Simulation summary

At the r2SCAN+D3(BJ) level, rutile GeO2 (P42/mnm) (+1% uniaxial strain along [110]) shows a computed energy gap of 2.54 eV. In the lab, unstrained GeO2 (rutile, P42/mnm) shows a band gap of 4.68 eV. According to DFT-PBEsol, InAlBAs3 (Pmn21) has an isotropic aggregate VS of 2.968 km s⁻¹ and a Debye temperature derived from elastic moduli of 356.5 K. According to DFT-HSE06, CaZr2SO8 (Cmmm) has a lowest optical phonon frequency at Γ (imaginary shown as negative) of 60.68 1/cm. At the DFT-PBEsol level, NiAu2CuSn2 (Immm) (+2.25% [001] uniaxial strain) shows a lowest optical phonon frequency at Γ (imaginary shown as negative) of 51.84 1/cm. According to HSEsol, SrNiAuZn2 (Cmcm) has a bulk elastic modulus of 77 GPa. At the evGW@r2SCAN level, InAl4P5 (Imm2) shows a computed energy gap of 2.26 eV. At the DFT-r2SCAN level, ScZnRhO4 (Imma) (ε_biax = +1.5% in the (100) plane) shows a computed energy gap of 1.08 eV. According to PBEsol+DMFT, MgNbRuIr (F-43m) has a largest persistent d-electron local moment in the paramagnet of 0.058 μB and a highest instantaneous on-site magnetic moment of the d electrons of 1.692 μB. According to PET-OMat-S (machine-learned potential), AgCu2Sn (Amm2) has a ΔEf of 0.05 eV per atom. According to DFT-r2SCAN, ZnAgIn (P4/nmm) has a density of states N(E) averaged over approximately EF ± 0.2 eV of 0.254 states/eV per atom, a polarization-averaged intraband plasma energy of 7.287 eV, a basal-plane Drude plasma energy ħω_p of 7.776 eV, an intraband plasma energy for polarisation parallel to the c axis of 6.194 eV, a directionally averaged resistivity–mean free path product of 11.49 10⁻¹⁶ Ω m² and a ρλ figure of merit for basal-plane transport of 10.14 10⁻¹⁶ Ω m². According to PET-OMat-S (machine-learned potential), BaAuGe2 (R-3m) has a lowest optical phonon frequency at Γ (imaginary shown as negative) of 76.80 1/cm. At the r2SCAN+D4 level, BaMgOPo (P63mc) (ε_biax = +3% in the (0001) plane) shows a computed smallest valence-to-conduction band gap at the same k-point of 2.494 eV.